Simulation summary

amorphous InGaZnO4 (cooled at 3 K/ps), Ga atom (with a share of the trapped electrons; neighbours O at 1.85, 1.91 and 1.95 Å; nearest metal Ga at 2.37 Å; 1.92 Å from the defect) at an O vacancy (charge 0; the missing O was bonded to 3 Ga; nearest metals Ga at 1.7 Å, Ga at 1.9 Å, Ga at 2.4 Å, Ga at 2.8 Å and Zn at 3.3 Å) / r2SCAN ΔSCF (remark: not checked against measurements; a learned potential made the glass) / ΔEB(Ga 2p) with respect to the pristine-film Ga average -0.17 eV